Simulation summary

Formula & Space group & Theory & Remark & Formation energy referenced to the P63/mmc phases of TiAuAl and ZrAuAl [meV atom⁻¹] \\
\hline
Zr$_3$TiAu$_4$Al$_4$ & C2/m, no. 12 & GGA-PBEsol & doubtful: the cell and its end members may not have kept one structure & 6.162 \\